Formula; System; Theory; Remark; Initial-state Zn 1s core-level binding energy shift relative to the Zn average in the defect-free film [eV]; Initial-state zinc 1s core-electron binding energy minus that of the same atom without the defect [eV]
glassy InGaZnO4; "Zn atom (bonded to 3 O and 1 H; to 4 O without the defect; 1.69 Å from the defect) at interstitial H (charge -1; as H on metal; nearest metals Zn at 1.7 Å, Zn at 1.7 Å, Ga at 2.8 Å, Zn at 3.4 Å and Ga at 3.5 Å)"; r2SCAN; "not checked against measurements; a learned potential made the glass; usually not the lowest form at this charge; includes a lasting rearrangement of the glass; without the cell's charged background, about 0.2 eV higher per unit of positive charge; with the core hole its sign may differ"; 0.40; 0.45